vdW-DF-cx run on HfC (Fm-3m), on the lattice of TaC finished: density of states within about 0.2 eV of the Fermi level = 0.135 states/eV per atom
DFT-PBEsol run on NbZr₂HfN₄ (R3m), [0001] axis strained uniaxially by +0.75% finished: density of states within about 0.2 eV of the Fermi level = 0.367 states/eV per atom, energy relative to the unstrained cell = 0.624 meV/atom, uniaxial stress, positive in tension = 2.369 GPa
vdW-DF run on Sn₂Si₃CGe₄ (R3m) finished: density of states within about 0.2 eV of the Fermi level = 0.111 states/eV per atom
DFT-PBE run on Al₃Ir (P6̄m2) finished: density of states within about 0.2 eV of the Fermi level = 0.418 states/eV per atom, shear modulus (Hill average) = 33.17 GPa, Young's modulus (Hill average) = 90.65 GPa, Poisson's ratio (Hill average) = 0.366, longitudinal speed of sound in a polycrystal = 4.632 km/s, transverse speed of sound in a polycrystal = 2.127 km/s